Relaxed structures from a DFT study of Mo at the Σ3 (112)[1-10] symmetric tilt grain boundary in fcc Ir

They can include metastable forms and reference structures, such as a clean host or a free molecule. Learned potentials proposed many of the starting structures, and made any amorphous part.

A periodic cell (Ir127Mo), relaxed in r2SCAN with the first 16 atoms held:
128
Lattice="5.4376 6.6597 0 -5.4376 6.6597 0 0 0 25.5687" pbc="T T T"
Ir -0.68 1.606 0.54
Ir -3.399 8.266 0.54
Ir -0.68 8.266 0.54
Ir 2.039 8.266 0.54
Ir -4.758 6.097 1.374
Ir -2.039 6.097 1.374
Ir 0.68 6.098 1.374
Ir 3.399 6.097 1.374
Ir -2.039 2.767 24.195
Ir 0.68 2.768 24.195
Ir -2.039 9.427 24.195
Ir 0.68 9.427 24.195
Ir -3.399 4.936 25.029
Ir -0.68 4.936 25.029
Ir 2.039 4.936 25.029
Ir -0.68 11.596 25.029
Ir -0.68 3.862 2.01
Ir 2.039 3.861 2.008
Ir -0.68 10.519 2.006
Ir 2.038 10.521 2.007
Ir 0.681 1.663 2.84
Ir -2.037 8.324 2.839
Ir 0.681 8.325 2.839
Ir 3.401 8.323 2.839
Ir -3.399 6.096 3.698
Ir -0.681 6.1 3.7
Ir 2.036 6.096 3.698
Ir 4.756 6.101 3.702
Ir -2.04 3.882 4.391
Ir 0.677 3.882 4.391
Ir -2.041 10.539 4.395
Ir 0.678 10.54 4.396
Ir -0.682 1.669 5.218
Ir -3.406 8.332 5.201
Ir -0.681 8.33 5.22
Ir 2.043 8.331 5.201
Ir -4.757 6.117 6.039
Ir -2.039 6.117 6.036
Ir 0.675 6.117 6.036
Ir 3.392 6.117 6.04
Ir -0.682 3.865 6.742
Ir 2.037 3.884 6.749
Ir 2.038 10.544 6.749
Ir -0.682 10.536 6.753
Ir 0.679 1.671 7.568
Ir -2.035 8.33 7.581
Ir 0.669 8.331 7.581
Ir 3.394 8.33 7.568
Ir -3.389 6.137 8.385
Ir -0.683 6.135 8.409
Ir 2.024 6.137 8.386
Ir 4.756 6.121 8.396
Ir -2.044 3.906 9.084
Ir 0.679 3.906 9.084
Ir -2.036 10.551 9.088
Ir 0.67 10.551 9.089
Ir -0.686 1.676 9.945
Ir -3.389 8.338 9.946
Ir 2.017 8.338 9.947
Mo -0.686 8.328 9.983
Ir -4.754 6.144 10.769
Ir -2.036 6.147 10.764
Ir 0.67 6.147 10.764
Ir 3.389 6.143 10.768
Ir -0.684 3.898 11.4
Ir 2.047 3.888 11.412
Ir 2.022 10.547 11.412
Ir -0.684 10.582 11.392
Ir 0.678 1.736 12.245
Ir 3.393 8.396 12.245
Ir -2.049 8.427 12.252
Ir 0.682 8.426 12.252
Ir -2.044 5.053 13.319
Ir 0.674 5.053 13.319
Ir 3.393 5.05 13.327
Ir 0.675 11.71 13.327
Ir -0.684 7.226 14.141
Ir -3.407 7.214 14.159
Ir 2.039 7.213 14.159
Ir 4.754 7.218 14.151
Ir -2.043 2.797 14.794
Ir 0.677 2.797 14.793
Ir -2.043 9.459 14.807
Ir 0.677 9.459 14.807
Ir -3.399 4.992 15.63
Ir -0.685 4.998 15.622
Ir 2.03 4.991 15.63
Ir -0.685 11.655 15.627
Ir -4.76 7.224 16.478
Ir -2.041 7.226 16.476
Ir 0.676 7.225 16.477
Ir 3.395 7.224 16.478
Ir -0.683 2.781 17.18
Ir 2.036 2.781 17.181
Ir -0.682 9.44 17.189
Ir 2.037 9.44 17.181
Ir -2.041 4.994 18
Ir 0.677 4.994 17.999
Ir 3.396 4.994 18.001
Ir 0.678 11.653 18.001
Ir -3.402 7.206 18.818
Ir -0.682 7.205 18.817
Ir 2.037 7.206 18.818
Ir 4.755 7.206 18.816
Ir -2.04 2.782 19.534
Ir 0.677 2.782 19.534
Ir -2.042 9.441 19.534
Ir 0.678 9.442 19.534
Ir -3.4 4.995 20.353
Ir -0.682 4.995 20.351
Ir 2.036 4.995 20.353
Ir -0.682 11.655 20.352
Ir -4.759 7.207 21.171
Ir -2.04 7.207 21.172
Ir 0.678 7.207 21.171
Ir 3.396 7.207 21.171
Ir -0.681 2.763 21.872
Ir 2.037 2.763 21.871
Ir -0.682 9.423 21.87
Ir 2.038 9.423 21.871
Ir -2.039 4.993 22.727
Ir 0.68 4.994 22.727
Ir 3.399 4.993 22.727
Ir 0.68 11.653 22.727
Ir -3.4 7.191 23.558
Ir -0.681 7.191 23.559
Ir 2.038 7.191 23.558
Ir 4.757 7.191 23.558

A periodic cell (Ir127Mo), relaxed in r2SCAN with the first 16 atoms held:
128
Lattice="5.4376 6.6597 0 -5.4376 6.6597 0 0 0 25.5687" pbc="T T T"
Ir -0.68 1.606 0.54
Ir -3.399 8.266 0.54
Ir -0.68 8.266 0.54
Ir 2.039 8.266 0.54
Ir -4.758 6.097 1.374
Ir -2.039 6.097 1.374
Ir 0.68 6.098 1.374
Ir 3.399 6.097 1.374
Ir -2.039 2.767 24.195
Ir 0.68 2.768 24.195
Ir -2.039 9.427 24.195
Ir 0.68 9.427 24.195
Ir -3.399 4.936 25.029
Ir -0.68 4.936 25.029
Ir 2.039 4.936 25.029
Ir -0.68 11.596 25.029
Ir -0.681 3.859 2.023
Ir 2.038 3.86 2.011
Ir -0.681 10.519 2.007
Ir 2.038 10.52 2.011
Ir 0.681 1.66 2.841
Ir -2.037 8.321 2.841
Ir 0.681 8.321 2.842
Ir 3.4 8.319 2.841
Ir -3.402 6.093 3.696
Ir -0.682 6.095 3.696
Ir 2.039 6.093 3.697
Ir 4.756 6.091 3.697
Ir -2.041 3.875 4.395
Ir 0.678 3.875 4.395
Ir -2.038 10.535 4.395
Ir 0.675 10.535 4.395
Ir -0.682 1.666 5.219
Ir -3.399 8.321 5.217
Ir -0.682 8.327 5.22
Ir 2.035 8.322 5.217
Ir -4.761 6.108 6.036
Ir -2.043 6.112 6.031
Ir 0.679 6.112 6.031
Ir 3.397 6.108 6.036
Ir 2.029 3.877 6.732
Ir 2.044 10.537 6.732
Ir -0.682 3.875 6.754
Ir -0.682 10.537 6.762
Ir 0.68 1.66 7.568
Ir -2.041 8.323 7.566
Ir 0.675 8.324 7.567
Ir 3.392 8.32 7.568
Ir -3.401 6.108 8.39
Ir -0.683 6.084 8.374
Ir 2.036 6.109 8.39
Ir 4.755 6.102 8.395
Ir -2.05 3.887 9.086
Ir 0.684 3.888 9.086
Ir -2.026 10.555 9.129
Ir 0.659 10.555 9.129
Ir -0.686 1.662 9.947
Ir -3.395 8.336 9.935
Ir -0.686 8.33 9.939
Ir 2.024 8.335 9.936
Ir -4.767 6.125 10.767
Ir -2.041 6.113 10.753
Ir 0.675 6.114 10.754
Ir 3.4 6.126 10.766
Ir -0.684 3.887 11.416
Ir 2.033 3.885 11.421
Ir 2.037 10.545 11.422
Mo -0.683 10.506 11.459
Ir 0.676 1.72 12.243
Ir -2.055 8.363 12.229
Ir 0.687 8.362 12.228
Ir 3.394 8.38 12.243
Ir -2.052 5.066 13.323
Ir 0.681 5.066 13.323
Ir 3.413 5.071 13.319
Ir 0.654 11.731 13.32
Ir -3.399 7.239 14.173
Ir -0.684 7.23 14.153
Ir 2.031 7.239 14.173
Ir 4.754 7.23 14.161
Ir -2.043 2.812 14.794
Ir 0.676 2.812 14.794
Ir -2.039 9.472 14.787
Ir 0.673 9.472 14.787
Ir -3.396 5.008 15.635
Ir -0.685 5.007 15.622
Ir 2.026 5.009 15.635
Ir -0.685 11.664 15.624
Ir -4.76 7.236 16.487
Ir -2.04 7.237 16.485
Ir 0.675 7.237 16.485
Ir 3.395 7.236 16.487
Ir -0.683 2.791 17.179
Ir 2.039 2.791 17.179
Ir -0.683 9.453 17.18
Ir 2.034 9.451 17.179
Ir -2.042 5.001 18.001
Ir 0.677 5.001 18.001
Ir 3.397 5.002 18.002
Ir 0.677 11.662 18.002
Ir -3.401 7.212 18.824
Ir -0.682 7.214 18.825
Ir 2.036 7.212 18.823
Ir 4.755 7.213 18.82
Ir -2.041 2.789 19.532
Ir 0.678 2.788 19.532
Ir -2.041 9.448 19.533
Ir 0.677 9.448 19.532
Ir -0.682 5 20.349
Ir -3.4 5 20.354
Ir 2.037 5 20.354
Ir -0.682 11.66 20.354
Ir -4.76 7.211 21.174
Ir -2.041 7.211 21.174
Ir 0.678 7.211 21.174
Ir 3.397 7.211 21.174
Ir -0.681 2.767 21.87
Ir 2.037 2.767 21.871
Ir -0.681 9.426 21.872
Ir 2.037 9.427 21.871
Ir -2.038 4.994 22.728
Ir 0.68 4.995 22.727
Ir 3.399 4.994 22.727
Ir 0.681 11.654 22.727
Ir -3.4 7.191 23.56
Ir -0.681 7.192 23.56
Ir 2.038 7.191 23.56
Ir 4.757 7.192 23.558

A periodic cell (Ir127Mo), relaxed in r2SCAN with the first 16 atoms held:
128
Lattice="5.4376 6.6597 0 -5.4376 6.6597 0 0 0 25.5687" pbc="T T T"
Ir -0.68 1.606 0.54
Ir -3.399 8.266 0.54
Ir -0.68 8.266 0.54
Ir 2.039 8.266 0.54
Ir -4.758 6.097 1.374
Ir -2.039 6.097 1.374
Ir 0.68 6.098 1.374
Ir 3.399 6.097 1.374
Ir -2.039 2.767 24.195
Ir 0.68 2.768 24.195
Ir -2.039 9.427 24.195
Ir 0.68 9.427 24.195
Ir -3.399 4.936 25.029
Ir -0.68 4.936 25.029
Ir 2.039 4.936 25.029
Ir -0.68 11.596 25.029
Ir -0.679 3.861 2.011
Ir 2.038 3.86 2.006
Ir -0.68 10.519 2.006
Ir 2.037 10.52 2.011
Ir 0.683 1.66 2.84
Ir -2.037 8.326 2.844
Ir 0.68 8.32 2.841
Ir 3.4 8.326 2.843
Ir -3.401 6.097 3.698
Ir -0.681 6.097 3.698
Ir 2.037 6.093 3.701
Ir 4.757 6.094 3.701
Ir -2.04 3.878 4.399
Ir 0.669 3.876 4.375
Ir -2.04 10.538 4.397
Ir 0.688 10.536 4.375
Ir -0.678 1.665 5.22
Ir -3.398 8.327 5.219
Ir -0.684 8.327 5.22
Ir 2.034 8.325 5.221
Ir -4.759 6.115 6.039
Ir -2.041 6.093 6.026
Ir 0.677 6.115 6.039
Ir 3.396 6.104 6.035
Ir -0.679 3.876 6.753
Ir 2.046 3.88 6.764
Ir -0.692 10.539 6.765
Ir 2.033 10.536 6.753
Ir 0.689 1.68 7.56
Ir -2.041 8.339 7.581
Ir 0.666 8.339 7.561
Ir 3.396 8.32 7.569
Ir -3.405 6.108 8.391
Ir -0.679 6.108 8.391
Ir 2.043 6.098 8.4
Ir 4.748 6.096 8.4
Ir -2.041 3.89 9.09
Ir 0.69 3.889 9.09
Ir 0.667 10.55 9.09
Mo -2.04 10.561 9.106
Ir -0.682 1.659 9.941
Ir -3.397 8.326 9.938
Ir -0.691 8.326 9.938
Ir 2.031 8.318 9.941
Ir -4.776 6.106 10.778
Ir -2.042 6.117 10.762
Ir 0.691 6.106 10.779
Ir 3.396 6.117 10.761
Ir -0.681 3.884 11.415
Ir 2.042 3.866 11.418
Ir -0.69 10.525 11.418
Ir 2.034 10.543 11.415
Ir 0.669 1.711 12.242
Ir -2.042 8.373 12.24
Ir 0.685 8.37 12.242
Ir 3.395 8.393 12.252
Ir -2.044 5.063 13.323
Ir 0.67 5.072 13.327
Ir 3.394 5.059 13.325
Ir 0.681 11.731 13.327
Ir -3.402 7.23 14.162
Ir -0.683 7.23 14.162
Ir 2.04 7.228 14.164
Ir 4.751 7.228 14.163
Ir -2.042 2.808 14.797
Ir 0.677 2.807 14.791
Ir -2.042 9.465 14.79
Ir 0.677 9.467 14.791
Ir -3.403 5.003 15.625
Ir -0.683 5.004 15.625
Ir 2.035 5.002 15.625
Ir -0.684 11.661 15.625
Ir -4.76 7.232 16.485
Ir -2.041 7.232 16.484
Ir 0.678 7.232 16.485
Ir 3.397 7.232 16.485
Ir -0.682 2.789 17.18
Ir 2.036 2.788 17.18
Ir -0.682 9.447 17.18
Ir 2.037 9.448 17.181
Ir -2.041 4.999 18
Ir 0.678 4.999 18.001
Ir 3.397 4.999 18
Ir 0.679 11.659 18.001
Ir -3.401 7.21 18.822
Ir -0.682 7.21 18.821
Ir 2.037 7.211 18.822
Ir 4.756 7.21 18.822
Ir -2.041 2.787 19.533
Ir 0.678 2.787 19.533
Ir -2.041 9.447 19.532
Ir 0.678 9.446 19.533
Ir -3.401 4.999 20.354
Ir -0.681 4.999 20.354
Ir 2.038 4.998 20.353
Ir -0.682 11.658 20.353
Ir -4.759 7.21 21.174
Ir -2.04 7.21 21.173
Ir 0.679 7.21 21.174
Ir 3.397 7.21 21.174
Ir -0.681 2.766 21.871
Ir 2.038 2.766 21.871
Ir -0.681 9.426 21.871
Ir 2.038 9.425 21.871
Ir -2.038 4.994 22.728
Ir 0.681 4.994 22.728
Ir 3.399 4.994 22.728
Ir 0.681 11.654 22.728
Ir -3.399 7.191 23.56
Ir -0.68 7.191 23.56
Ir 2.038 7.191 23.56
Ir 4.757 7.191 23.56

A periodic cell (Ir127Mo), relaxed in r2SCAN with the first 16 atoms held:
128
Lattice="5.4376 6.6597 0 -5.4376 6.6597 0 0 0 25.5687" pbc="T T T"
Ir -0.68 1.606 0.54
Ir -3.399 8.266 0.54
Ir -0.68 8.266 0.54
Ir 2.039 8.266 0.54
Ir -4.758 6.097 1.374
Ir -2.039 6.097 1.374
Ir 0.68 6.098 1.374
Ir 3.399 6.097 1.374
Ir -2.039 2.767 24.195
Ir 0.68 2.768 24.195
Ir -2.039 9.427 24.195
Ir 0.68 9.427 24.195
Ir -3.399 4.936 25.029
Ir -0.68 4.936 25.029
Ir 2.039 4.936 25.029
Ir -0.68 11.596 25.029
Ir -0.68 3.861 2.009
Ir 2.038 3.861 2.008
Ir -0.68 10.522 2.008
Ir 2.038 10.521 2.009
Ir 0.68 1.666 2.841
Ir -2.037 8.328 2.837
Ir 0.683 8.326 2.841
Ir 3.401 8.323 2.84
Ir -3.4 6.101 3.694
Ir -0.681 6.101 3.694
Ir 2.041 6.101 3.698
Ir 4.754 6.101 3.698
Ir -2.04 3.883 4.392
Ir 0.681 3.884 4.392
Ir -2.04 10.546 4.395
Ir 0.676 10.544 4.393
Ir -0.681 1.674 5.22
Ir -3.401 8.336 5.215
Ir -0.681 8.336 5.215
Ir 2.037 8.333 5.22
Ir -4.747 6.122 6.011
Ir -2.041 6.123 6.031
Ir 0.665 6.121 6.011
Ir 3.397 6.123 6.044
Ir -0.679 3.887 6.748
Ir 2.04 3.891 6.747
Ir 2.035 10.546 6.748
Ir -0.684 10.551 6.747
Ir 0.676 1.675 7.571
Ir -2.041 8.322 7.562
Ir 0.679 8.334 7.571
Ir 3.396 8.334 7.571
Ir -3.407 6.128 8.38
Ir -0.678 6.128 8.38
Ir 2.056 6.13 8.424
Ir 4.736 6.13 8.424
Ir -2.042 3.915 9.081
Ir 0.69 3.93 9.076
Ir -2.041 10.573 9.091
Ir 0.665 10.589 9.076
Ir -0.687 1.678 9.948
Ir -3.406 8.341 9.941
Ir -0.685 8.341 9.941
Ir 2.034 8.338 9.949
Ir -4.773 6.135 10.765
Ir -2.042 6.144 10.778
Ir 0.689 6.135 10.766
Mo 3.396 6.185 10.799
Ir -0.678 3.91 11.395
Ir 2.033 3.899 11.399
Ir -0.682 10.558 11.4
Ir 2.03 10.57 11.396
Ir 0.666 1.724 12.249
Ir -2.043 8.396 12.242
Ir 0.687 8.384 12.249
Ir 3.395 8.428 12.254
Ir -2.044 5.038 13.324
Ir 0.68 5.038 13.326
Ir 3.394 5.026 13.332
Ir 0.669 11.698 13.326
Ir -0.684 7.208 14.15
Ir 2.039 7.202 14.143
Ir 4.75 7.203 14.143
Ir -3.402 7.209 14.15
Ir -2.042 2.785 14.813
Ir 0.677 2.783 14.799
Ir -2.042 9.433 14.81
Ir 0.676 9.443 14.799
Ir -3.405 4.984 15.624
Ir -0.683 4.984 15.624
Ir 2.035 4.981 15.629
Ir -0.685 11.64 15.63
Ir -4.762 7.214 16.478
Ir -2.041 7.211 16.48
Ir 0.679 7.214 16.478
Ir 3.397 7.215 16.472
Ir -0.681 2.771 17.184
Ir 2.037 2.77 17.184
Ir -0.683 9.43 17.185
Ir 2.035 9.431 17.184
Ir -2.041 4.985 18
Ir 0.676 4.985 18.003
Ir 3.396 4.985 18.002
Ir 0.679 11.644 18.003
Ir -3.401 7.198 18.817
Ir -0.681 7.198 18.817
Ir 2.037 7.198 18.817
Ir 4.755 7.198 18.817
Ir -2.041 2.775 19.534
Ir 0.678 2.775 19.535
Ir -2.041 9.434 19.536
Ir 0.678 9.434 19.535
Ir -3.401 4.989 20.352
Ir -0.682 4.989 20.352
Ir 2.037 4.989 20.353
Ir -0.682 11.649 20.353
Ir -4.759 7.202 21.171
Ir -2.04 7.202 21.171
Ir 0.679 7.202 21.171
Ir 3.397 7.202 21.171
Ir -0.682 2.759 21.872
Ir 2.037 2.759 21.872
Ir -0.682 9.419 21.872
Ir 2.038 9.419 21.872
Ir -2.039 4.99 22.727
Ir 0.68 4.99 22.727
Ir 3.399 4.991 22.727
Ir 0.68 11.65 22.727
Ir -3.4 7.19 23.558
Ir -0.68 7.19 23.559
Ir 2.038 7.189 23.559
Ir 4.757 7.189 23.559

A periodic cell (Ir127Mo), relaxed in r2SCAN with the first 16 atoms held:
128
Lattice="5.4376 6.6597 0 -5.4376 6.6597 0 0 0 25.5687" pbc="T T T"
Ir -0.68 1.606 0.54
Ir -3.399 8.266 0.54
Ir -0.68 8.266 0.54
Ir 2.039 8.266 0.54
Ir -4.758 6.097 1.374
Ir -2.039 6.097 1.374
Ir 0.68 6.098 1.374
Ir 3.399 6.097 1.374
Ir -2.039 2.767 24.195
Ir 0.68 2.768 24.195
Ir -2.039 9.427 24.195
Ir 0.68 9.427 24.195
Ir -3.399 4.936 25.029
Ir -0.68 4.936 25.029
Ir 2.039 4.936 25.029
Ir -0.68 11.596 25.029
Ir -0.68 3.861 2.009
Ir 2.039 3.86 2.009
Ir -0.681 10.52 2.009
Ir 2.038 10.52 2.009
Ir 0.682 1.662 2.839
Ir -2.037 8.322 2.839
Ir 0.682 8.322 2.839
Ir 3.401 8.323 2.845
Ir -3.4 6.095 3.697
Ir -0.681 6.095 3.697
Ir 2.038 6.095 3.698
Ir 4.755 6.095 3.699
Ir -2.041 3.88 4.39
Ir 0.679 3.879 4.391
Ir -2.041 10.537 4.39
Ir 0.677 10.539 4.391
Ir -0.68 1.667 5.214
Ir -3.398 8.329 5.214
Ir -0.683 8.329 5.213
Ir 2.036 8.327 5.213
Ir -4.76 6.113 6.032
Ir -2.041 6.117 6.037
Ir 0.677 6.112 6.032
Ir 3.397 6.114 6.039
Ir -0.682 3.882 6.741
Ir 2.037 10.541 6.741
Ir 2.037 3.878 6.751
Ir -0.682 10.538 6.751
Ir 0.666 1.669 7.545
Ir 0.688 8.329 7.545
Ir -2.042 8.327 7.567
Ir 3.396 8.324 7.565
Ir -3.399 6.118 8.39
Ir -0.686 6.118 8.39
Ir 2.032 6.117 8.393
Ir 4.759 6.117 8.393
Ir -2.042 3.881 9.07
Ir 0.675 3.9 9.084
Ir -2.042 10.556 9.086
Ir 0.679 10.559 9.084
Ir -0.683 1.676 9.941
Ir 2.03 8.335 9.941
Ir -3.399 8.326 9.958
Ir -0.692 8.326 9.959
Ir -2.043 6.148 10.777
Ir 3.395 6.137 10.771
Ir -4.746 6.161 10.771
Ir 0.662 6.161 10.771
Ir -0.685 3.903 11.402
Ir 2.045 3.886 11.41
Ir -0.695 10.544 11.409
Ir 2.036 10.562 11.402
Ir 0.678 1.738 12.247
Mo -2.043 8.409 12.25
Ir 0.674 8.398 12.247
Ir 3.395 8.392 12.247
Ir 3.394 5.044 13.328
Ir -2.044 5.072 13.318
Ir 0.677 5.055 13.321
Ir 0.672 11.715 13.321
Ir -3.41 7.223 14.147
Ir -0.677 7.223 14.147
Ir 2.031 7.221 14.156
Ir 4.758 7.221 14.156
Ir -2.043 2.801 14.789
Ir 0.676 2.801 14.799
Ir -2.042 9.47 14.829
Ir 0.677 9.461 14.799
Ir -3.4 4.998 15.627
Ir -0.689 4.998 15.626
Ir 2.032 4.997 15.629
Ir -0.682 11.657 15.629
Ir -4.765 7.229 16.495
Ir -2.042 7.232 16.474
Ir 0.681 7.23 16.495
Ir 3.396 7.226 16.481
Ir -0.685 2.785 17.18
Ir 2.03 2.779 17.192
Ir -0.676 9.439 17.192
Ir 2.039 9.444 17.181
Ir -2.041 4.997 17.999
Ir 0.676 4.995 18.002
Ir 3.396 4.995 18.002
Ir 0.679 11.655 18.003
Ir -3.4 7.207 18.822
Ir -0.684 7.207 18.823
Ir 2.036 7.208 18.82
Ir 4.756 7.208 18.82
Ir -2.041 2.784 19.536
Ir 0.676 2.784 19.538
Ir -2.041 9.444 19.538
Ir 0.68 9.443 19.538
Ir -3.4 4.996 20.354
Ir -0.682 4.996 20.354
Ir 2.037 4.996 20.353
Ir -0.682 11.655 20.354
Ir -4.76 7.207 21.175
Ir -2.041 7.207 21.174
Ir 0.678 7.207 21.174
Ir 3.396 7.208 21.168
Ir -0.682 2.764 21.873
Ir 2.037 2.764 21.872
Ir -0.681 9.424 21.873
Ir 2.038 9.423 21.873
Ir -2.039 4.994 22.728
Ir 0.681 4.993 22.728
Ir 3.399 4.994 22.728
Ir 0.68 11.653 22.728
Ir -3.399 7.191 23.559
Ir -0.68 7.191 23.56
Ir 2.038 7.191 23.559
Ir 4.757 7.191 23.56

A slab (Ir127Mo), relaxed in r2SCAN with the first 16 atoms held:
128
Lattice="5.4376 6.6597 0 -5.4376 6.6597 0 0 0 37.24" pbc="T T F"
Ir -2.042 2.775 17.245
Ir 0.677 2.776 17.245
Ir -2.042 9.435 17.245
Ir 0.677 9.435 17.245
Ir -3.402 4.942 18.081
Ir -0.683 4.942 18.081
Ir 2.036 4.942 18.081
Ir -0.683 11.602 18.081
Ir -0.683 1.612 19.157
Ir -3.402 8.273 19.157
Ir -0.683 8.272 19.157
Ir 2.036 8.272 19.157
Ir -4.761 6.105 19.993
Ir -2.042 6.105 19.993
Ir 0.677 6.106 19.993
Ir 3.396 6.105 19.993
Ir -2.044 5.099 6.495
Ir 0.674 5.099 6.495
Ir 3.393 5.099 6.495
Ir 0.674 11.758 6.495
Ir -3.404 7.229 7.211
Ir -0.685 7.229 7.211
Ir 2.034 7.229 7.211
Ir 4.752 7.229 7.211
Ir -2.045 2.769 7.836
Ir 0.674 2.769 7.836
Ir -2.045 9.428 7.836
Ir 0.674 9.428 7.836
Ir -3.405 4.985 8.716
Ir -0.686 4.985 8.716
Ir 2.033 4.985 8.716
Ir -0.686 11.645 8.716
Ir -4.764 7.243 9.528
Ir -2.045 7.242 9.528
Ir 0.674 7.242 9.528
Ir 3.392 7.242 9.528
Ir -0.685 2.787 10.232
Ir 2.034 2.787 10.232
Ir -0.685 9.447 10.232
Ir 2.034 9.447 10.232
Ir -2.044 4.993 11.042
Ir 0.675 4.993 11.042
Ir 3.394 4.992 11.042
Ir 0.675 11.652 11.042
Ir -3.403 7.212 11.854
Ir -0.684 7.212 11.854
Ir 2.034 7.212 11.854
Ir 4.753 7.212 11.854
Ir -2.043 2.788 12.585
Ir 0.676 2.788 12.585
Ir -2.043 9.448 12.585
Ir 0.676 9.448 12.585
Ir -3.404 5.007 13.409
Ir -0.685 5.007 13.409
Ir 2.034 5.007 13.409
Ir -0.685 11.667 13.409
Ir -4.761 7.216 14.216
Ir -2.042 7.216 14.216
Ir 0.677 7.216 14.216
Ir 3.395 7.216 14.216
Ir -0.683 2.772 14.917
Ir 2.035 2.772 14.918
Ir -0.683 9.432 14.917
Ir 2.036 9.432 14.918
Ir -2.042 5.004 15.782
Ir 0.677 5.004 15.782
Ir 3.396 5.004 15.782
Ir 0.677 11.664 15.782
Ir -3.402 7.197 16.61
Ir -0.683 7.197 16.61
Ir 2.036 7.197 16.61
Ir 4.755 7.197 16.608
Ir -0.683 3.868 20.627
Ir 2.037 3.867 20.628
Ir -0.683 10.525 20.625
Ir 2.035 10.527 20.627
Ir 0.678 1.673 21.457
Ir -2.042 8.334 21.453
Ir 0.676 8.335 21.453
Ir 3.395 8.333 21.457
Ir -3.401 6.1 22.319
Ir -0.683 6.106 22.322
Ir 2.034 6.101 22.319
Ir 4.755 6.107 22.323
Ir -2.042 3.889 23.023
Ir 0.676 3.889 23.023
Ir -2.042 10.546 23.022
Ir 0.677 10.547 23.021
Ir -0.685 1.678 23.836
Ir -3.408 8.34 23.811
Ir -0.685 8.338 23.833
Ir 2.039 8.339 23.812
Ir -4.758 6.118 24.657
Ir -2.04 6.119 24.655
Ir 0.673 6.119 24.654
Ir 3.391 6.119 24.657
Ir -0.684 3.868 25.374
Ir 2.036 3.884 25.39
Ir -0.685 10.537 25.388
Ir 2.034 10.544 25.39
Ir 0.676 1.665 26.201
Ir -2.037 8.328 26.2
Ir 0.668 8.327 26.199
Ir 3.392 8.325 26.202
Ir -3.391 6.136 27.001
Ir -0.685 6.14 27.025
Ir 2.021 6.136 27.001
Ir 4.753 6.122 27.011
Ir -2.048 3.918 27.71
Ir 0.677 3.918 27.71
Ir -2.034 10.556 27.719
Ir 0.663 10.556 27.719
Ir -0.685 1.668 28.523
Ir -3.38 8.315 28.526
Ir 2.009 8.316 28.527
Mo -0.685 8.342 28.588
Ir -4.746 6.106 29.385
Ir -2.04 6.104 29.373
Ir 0.671 6.104 29.374
Ir 3.377 6.105 29.385
Ir -0.684 3.901 30.017
Ir 2.057 3.879 30.044
Ir 2.011 10.539 30.044
Ir -0.685 10.575 30.055
Ir 0.66 1.769 30.737
Ir 3.408 8.429 30.736
Ir -2.028 8.435 30.764
Ir 0.659 8.435 30.764
